Simulation summary

phonons alone in r2SCAN, at 300 K run on CuZr4P (P4/mcc, tetragonal) finished: electron mean free path λ at 300 K (r2SCAN, with any SOC correction) = 3.0 nm, intrinsic (phonon-limited) resistivity ρ at 300 K = 64.90 μΩ·cm
Boltzmann equation in r2SCAN+U run on FeCuAg2O4 (P2/m, monoclinic) finished: relative contribution of phonon coherences to the lattice thermal conductivity at 300 K (BTE, r2SCAN+U) = 1.00 %, mean relative phonon linewidth at 300 K (r2SCAN+U) = 1.3 %
r2SCAN run on Ir2Ra3O9 (R-3c, rhombohedral) finished: K_0 = 72 GPa
a symmetry test for piezoelectricity run on V2HfO6 (P4_2/mnm, tetragonal) finished: (e31,f²/ε)_max = 0.0 GPa, hydrostatic piezoelectric coefficient d_h = 0.0 pC/N, largest shear component of the piezoelectric tensor d_ij = 0.0 pC/N, maximum thickness-shear electromechanical coupling coefficient k² = 0.0 %
r2SCAN run on Sc2S (P-3m1, trigonal) finished: shear modulus G = 48 GPa, elastic modulus (E) = 119 GPa
r2SCAN run on MoTiAs2 (Pmc2_1, orthorhombic) finished: computed bandgap = 0.0 eV
r2SCAN run on AuSbF6 (R-3) finished: magnetic moment per atom = 0.0 Bohr magnetons per atom
r2SCAN run on magnesiochromite (Cr2MgO4) (remark: without scattering by spins) finished: lattice thermal conductivity κ_a at 300 K from r2SCAN BTE calculations = 55.05 W/m-K, lattice contribution to the thermal conductivity along b at 300 K (Boltzmann transport, r2SCAN meta-GGA) = 55.05 W/m-K, c-axis lattice thermal conductivity at 300 K from the Boltzmann transport equation with r2SCAN = 55.05 W/m-K, r2SCAN-BTE orientationally averaged lattice thermal conductivity at 300 K in the isotopically pure limit = 56.04 W/m-K, phonon thermal conductivity κ_ph in the direction where it is highest, from the Boltzmann equation with r2SCAN at 300 K = 55.05 W/m-K
r2SCAN run on ZrCuTlS3 (Cmcm, orthorhombic) finished: V/N = 22 Å³/atom
HSE06 run on U5Y9O28 (P-1, triclinic) (remark: the magnetic order is undecided) finished: largest local moment = 0.86 Bohr magnetons, saturation magnetic polarisation J_s = 0.02 T
PBEsol run on Tc2Ge (Pnma, orthorhombic) finished: computed bandgap = 0.0 eV
r2SCAN run on GaHg12 (Im-3, cubic) finished: magnetic moment per atom = 0.0 Bohr magnetons per atom